DFT results

Within HSE06, a Zn-for-Ga substitution next to a Ca-for-Ga substitution in beta-gallium oxide in C2/m (in its lowest form at each charge) (remark: the pair may not be bound; not checked against measurements) is found to have a relaxation volume for q = -2, E_F at the VBM of 16.5 Å3, a relaxation volume of the defect with charge -2, electron chemical potential at the CBM of 1.6 Å3, a ∂E^f/∂ε_biax, (001) plane, tensile ε > 0, q = -2, E_F = VBM of -274 meV/% and a strain sensitivity of the charged-state formation energy at the VBM, q = -2, uniaxial tensile stress along [100], signed per unit tensile strain of -59 meV/%.
A Si-for-Al substitution next to a S-for-N substitution in wurtzite aluminum nitride (charge +1, spin 1/2, about Cs symmetry, nucleus: N with 1 Si at 1.78 Å and 3 Al at 1.93 Å, 1.78 Å from the atom with the most spin) was studied in HSE06, where its ¹⁴N principal hyperfine coupling constant (smallest in magnitude) equals 25.4 MHz, its principal component of A(¹⁴N) with the second-largest magnitude equals 25.6 MHz, its ¹⁴N HFC tensor principal value of greatest magnitude equals 31.3 MHz and its core contribution to A_iso(¹⁴N) equals -1.16 MHz.
An Ag-for-Hf substitution in monoclinic hafnium oxide in P21/c (charge -2, spin 1/2, about C1 symmetry, nucleus: O with 2 Hf at 1.99 to 2.06 Å and 1 Ag at 2.06 Å, 2.06 Å from the atom with the most spin) was studied in r2SCAN on HSE06 geometries, where its oxygen-17 quadrupole coupling constant (QCC) equals -3.00 MHz and its spin density integrated over the atom's Voronoi cell equals 0.144 electrons.
Pb on In's site in bixbyite In2O3 in Ia-3 (C2-symmetric In site, charge +1, no free-carrier scattering, 1e20 defects/cm³) was studied in HSE06 (partly with r2SCAN force constants) + T-matrix and Boltzmann transport (remark: the same calculation in r2SCAN missed its lab check on dopants that give free carriers; the defect's scattering is probably a little low), where its ⟨τ_ph-def⁻¹⟩ at 0.5 THz equals 0.012 ns⁻¹, its ⟨τ_ph-def⁻¹⟩ at 1 THz equals 0.20 ns⁻¹, its ⟨τ_ph-def⁻¹⟩ at 1.5 THz equals 1.2 ns⁻¹, its ⟨τ_ph-def⁻¹⟩ at 2 THz equals 5.5 ns⁻¹, its ⟨τ_ph-def⁻¹⟩ at 3 THz equals 34 ns⁻¹ and its ⟨τ_ph-def⁻¹⟩ at 4 THz equals 31 ns⁻¹.